delafossite AgInO$_2$, ε = +2% along [11-20], all other strain components zero | MACE-MPA-0 (machine-learned potential) | wavenumber of the lowest-lying optical phonon at the Brillouin zone centre (negative if imaginary): 74.57 cm^-1